First-principles data

Q: What does HSE06+SOC give for the Zn₀.₅₆₂₅Mg₀.₄₃₇₅S/Zn₀.₇₅Mg₀.₂₅S interface on Zn₀.₅₆₂₅Mg₀.₄₃₇₅S(001)?
A: The electron barrier from the first layer into the second is -0.082 eV, the hole barrier from the first layer into the second is -0.188 eV, the theoretical first layer's gap is 3.785 eV and the theoretical second layer's gap is 3.514 eV.

Task: estimate the a dielectric-dependent hybrid+SOC result for PbTiO3/Ba0.5Sr0.5GeO3 on PbTiO3(001) (remark: this method failed a lab check: barrier for electrons).
Answer: electron barrier from the first layer into the second -2.108 eV

Q: What does a dielectric-dependent hybrid+SOC give for Sr0.5Ca0.5SnO3/PbTiO3 on Sr0.5Ca0.5SnO3(001) (remark: this method failed a lab check: barrier for electrons)?
A: The electron barrier from the first layer into the second is -0.437 eV.

Q: What does HSE06+SOC give for Al0.4375Ga0.5625N/AlN on Al0.625Ga0.375N(0001)?
A: The electron barrier from the first layer into the second is 0.877 eV, the theoretical first layer's gap is 4.214 eV and the theoretical second layer's gap is 5.426 eV.

Q: What does HSE06+SOC give for the In₀.₃₇₅Ga₀.₆₂₅P/GaAs interface on GaAs(001)?
A: The electron barrier from the first layer into the second is -0.226 eV, the hole barrier from the first layer into the second is -0.421 eV, the theoretical first layer's gap is 1.951 eV and the theoretical second layer's gap is 1.304 eV.

Q: What does a dielectric-dependent hybrid+SOC give for the La₀.₅Y₀.₅Al₀.₇₅Sc₀.₂₅O₃/YScO₃ interface on SrTiO₃(001) (remark: this method failed a lab check: barrier for electrons)?
A: The electron barrier from the first layer into the second is 0.037 eV.

Q: What does HSE06+SOC give for the InAs/In₀.₈₇₅Ga₀.₁₂₅P₀.₆₂₅Sb₀.₃₇₅ interface on InP(001)?
A: The electron barrier from the first layer into the second is 0.497 eV and the theoretical first layer's gap is 0.319 eV.

Q: What does a dielectric-dependent hybrid+SOC give for the Ba₀.₅Sr₀.₅HfO₃/SrHfO₃ interface on SrHfO₃(001) (remark: this method failed a lab check: barrier for electrons)?
A: The electron barrier from the first layer into the second is 0.375 eV.

Q: What does HSE06+SOC give for In0.125Ga0.875As0.5Sb0.5/InAs on InP(001)?
A: The electron barrier from the first layer into the second is -0.604 eV, the hole barrier from the first layer into the second is 0.271 eV, the theoretical first layer's gap is 0.652 eV and the theoretical second layer's gap is 0.319 eV.

Task: estimate the HSE06+SOC result for In0.9375Ga0.0625As/InAs0.8125P0.1875 on GaAs0.125Sb0.875(001).
Answer: electron barrier from the first layer into the second 0.086 eV, hole barrier from the first layer into the second 0.074 eV, theoretical first layer's gap 0.318 eV and theoretical second layer's gap 0.478 eV

Q: What does a dielectric-dependent hybrid+SOC give for the β-Al₀.₅Ga₁.₅O₃/β-Al₀.₇₅Ga₁.₂₅O₃ interface on β-Ga₂O₃(−201)?
A: The electron barrier from the first layer into the second is 0.236 eV, the theoretical first layer's gap is 5.409 eV and the theoretical second layer's gap is 5.731 eV.

Q: What does a dielectric-dependent hybrid+SOC give for the β-Al₀.₇₅In₀.₅Ga₀.₇₅O₃/β-Al₀.₇₅Ga₁.₂₅O₃ interface on β-Ga₂O₃(001)?
A: The electron barrier from the first layer into the second is 0.553 eV, the theoretical first layer's gap is 4.990 eV and the theoretical second layer's gap is 5.714 eV.

Task: estimate the a dielectric-dependent hybrid+SOC result for YScO3/KTaO3 on KTaO3(001) (remark: this method failed a lab check: barrier for electrons).
Answer: electron barrier from the first layer into the second -2.798 eV

Task: estimate the HSE06+SOC result for the GaP/In₀.₁₈₇₅Al₀.₄₃₇₅Ga₀.₃₇₅P interface on GaP(001).
Answer: electron barrier from the first layer into the second -0.300 eV, hole barrier from the first layer into the second 0.161 eV, theoretical first layer's gap 2.218 eV and theoretical second layer's gap 2.079 eV

Task: estimate the HSE06+SOC result for the InAs₀.₈₁₂₅Sb₀.₁₈₇₅/Al₀.₈₁₂₅Ga₀.₁₈₇₅Sb interface on Al₀.₄₃₇₅Ga₀.₅₆₂₅Sb(001).
Answer: electron barrier from the first layer into the second 1.353 eV, hole barrier from the first layer into the second -0.053 eV, theoretical first layer's gap 0.109 eV and theoretical second layer's gap 1.409 eV

Task: estimate the HSE06+SOC result for the In₀.₃₁₂₅Al₀.₅Ga₀.₁₈₇₅As/Al₀.₀₆₂₅Ga₀.₉₃₇₅As₀.₇₅P₀.₂₅ interface on GaAs(001).
Answer: electron barrier from the first layer into the second -0.042 eV, hole barrier from the first layer into the second -0.049 eV, theoretical first layer's gap 1.659 eV and theoretical second layer's gap 1.568 eV

Q: What does a dielectric-dependent hybrid+SOC give for Ba0.5Sr0.5HfO3/BaZrO3 on Ba0.5Sr0.5HfO3(001) (remark: this method failed a lab check: barrier for electrons)?
A: The electron barrier from the first layer into the second is -0.654 eV.

Q: What does HSE06+SOC give for the Al₀.₇₅Ga₀.₂₅N/Al₀.₆₂₅Ga₀.₃₇₅N interface on AlN(10−10)?
A: The electron barrier from the first layer into the second is -0.153 eV, the theoretical first layer's gap is 4.989 eV and the theoretical second layer's gap is 4.707 eV.

Q: What does a dielectric-dependent hybrid+SOC give for β-AlIn0.5Ga0.5O3/β-Al0.5Ga1.5O3 on β-AlIn0.5Ga0.5O3(001)?
A: The electron barrier from the first layer into the second is 0.141 eV, the theoretical first layer's gap is 5.130 eV and the theoretical second layer's gap is 5.196 eV.

Task: estimate the HSE06+SOC result for the Ge/Al₀.₅Ga₀.₅As₀.₅₆₂₅P₀.₄₃₇₅ interface on Ge(110) (remark: this method failed a lab check: barrier for electrons).
Answer: electron barrier from the first layer into the second 0.184 eV

Q: What does HSE06+SOC give for In0.5625Al0.3125Ga0.125Sb/In0.6875Al0.3125Sb on In0.5625Ga0.4375Sb(001)?
A: The electron barrier from the first layer into the second is 0.039 eV, the hole barrier from the first layer into the second is -0.038 eV, the theoretical first layer's gap is 0.661 eV and the theoretical second layer's gap is 0.662 eV.

Q: What does HSE06+SOC give for GaAs0.375Sb0.625/GaAs0.625Sb0.375 on InP(001)?
A: The electron barrier from the first layer into the second is -0.162 eV, the hole barrier from the first layer into the second is 0.151 eV, the theoretical first layer's gap is 0.648 eV and the theoretical second layer's gap is 0.637 eV.

Task: estimate the HSE06+SOC result for In0.9375Ga0.0625As/In0.25Ga0.75Sb on AlSb(001).
Answer: electron barrier from the first layer into the second 0.749 eV, hole barrier from the first layer into the second -0.549 eV, theoretical first layer's gap 0.146 eV and theoretical second layer's gap 0.346 eV

Task: estimate the HSE06+SOC result for the Si/Si₀.₄₆₈₇₅Ge₀.₅₃₁₂₅ interface on Ge(001).
Answer: electron barrier from the first layer into the second 0.461 eV, hole barrier from the first layer into the second -0.248 eV, theoretical first layer's gap 0.469 eV and theoretical second layer's gap 0.681 eV

Task: estimate the a dielectric-dependent hybrid+SOC result for the β-Al₁.₅In₀.₅O₃/β-Al₁.₅In₀.₂₅Ga₀.₂₅O₃ interface on β-Ga₂O₃(010).
Answer: electron barrier from the first layer into the second 0.154 eV, theoretical first layer's gap 6.079 eV and theoretical second layer's gap 6.176 eV

Q: What does HSE06+SOC give for the InAs₀.₆₈₇₅P₀.₃₁₂₅/GaAs₀.₃₇₅Sb₀.₆₂₅ interface on GaAs₀.₃₇₅Sb₀.₆₂₅(001)?
A: The electron barrier from the first layer into the second is 0.490 eV, the hole barrier from the first layer into the second is -0.494 eV, the theoretical first layer's gap is 0.620 eV and the theoretical second layer's gap is 0.616 eV.

Task: estimate the a dielectric-dependent hybrid+SOC result for the β-In₀.₅Ga₁.₅O₃/β-In₀.₂₅Ga₁.₇₅O₃ interface on β-In₀.₅Ga₁.₅O₃(010).
Answer: electron barrier from the first layer into the second 0.173 eV, theoretical first layer's gap 4.401 eV and theoretical second layer's gap 4.590 eV

Task: estimate the a dielectric-dependent hybrid+SOC result for the KNb₀.₂₅Sb₀.₇₅O₃/KNbO₃ interface on PrScO₃(001) (remark: this method failed a lab check: barrier for electrons).
Answer: electron barrier from the first layer into the second 0.385 eV

Task: estimate the HSE06+SOC result for In0.1875Ga0.8125P/In0.5Al0.5P on GaAs(001).
Answer: electron barrier from the first layer into the second -0.050 eV, hole barrier from the first layer into the second 0.401 eV, theoretical first layer's gap 1.849 eV and theoretical second layer's gap 2.199 eV

Task: estimate the HSE06+SOC result for the GaSb/In₀.₀₆₂₅Al₀.₉₃₇₅As₀.₃₇₅Sb₀.₆₂₅ interface on InAs(001).
Answer: electron barrier from the first layer into the second 0.214 eV, hole barrier from the first layer into the second 0.578 eV, theoretical first layer's gap 0.610 eV and theoretical second layer's gap 1.402 eV

Q: What does HSE06+SOC give for the Al₀.₇₅Ga₀.₂₅Sb/GaSb interface on GaSb(001)?
A: The electron barrier from the first layer into the second is -0.430 eV, the hole barrier from the first layer into the second is -0.331 eV, the theoretical first layer's gap is 1.350 eV and the theoretical second layer's gap is 0.589 eV.

Q: What does HSE06+SOC give for the Al₀.₈₁₂₅Ga₀.₁₈₇₅Sb/InP₀.₈₁₂₅Sb₀.₁₈₇₅ interface on InAs(001)?
A: The electron barrier from the first layer into the second is -0.954 eV, the hole barrier from the first layer into the second is 0.315 eV, the theoretical first layer's gap is 1.335 eV and the theoretical second layer's gap is 0.696 eV.